Computed values

Within r2SCAN with HSE06 band edges, a zirconium antisite on the lanthanum site (Zr(La)) in La4Zr3O12 [P1] (1a (0.56, 0.09, 0.26), allowed μi giving the lowest defect ΔHf) is found to have a defect formation energy at the valence band maximum (q = +1) of -3.80 eV and a defect formation energy at the valence band maximum (q = -1) of 5.86 eV.
Sr vacancy in SrCuSb [P63/mmc] (in the growth that favours it most) was studied in r2SCAN+rVV10 with HSE06 band edges, where its defect formation energy at the valence band maximum (q = 0) equals 0.90 eV, its defect formation energy at the valence band maximum (q = -1) equals 0.91 eV and its defect formation energy at the valence band maximum (q = -2) equals 0.94 eV.
S vacancy in Sr2SnS4 [Ama2] (site 4b at 0.25 0.07 0.81, in the growth that favours it most) was studied in r2SCAN+rVV10 with HSE06 band edges (remark: further charges may be stable), where its defect formation energy at the valence band maximum (q = +2) equals -1.26 eV, its defect formation energy at the valence band maximum (q = +1) equals 0.12 eV and its defect formation energy at the valence band maximum (q = 0) equals 1.24 eV.
A vacancy on the nickel sublattice (V(Ni)) in Na2Mg2NiH6 [Pnma] (Δμ from equilibrium with the host's decomposition products) was studied in r2SCAN with HSE06 band edges, where its defect formation energy at the valence band maximum (q = +2) equals 0.80 eV, its defect formation energy at the valence band maximum (q = +1) equals 1.59 eV, its defect formation energy at the valence band maximum (q = 0) equals 0.90 eV, its defect formation energy at the valence band maximum (q = -1) equals 3.55 eV and its defect formation energy at the valence band maximum (q = -2) equals 6.29 eV.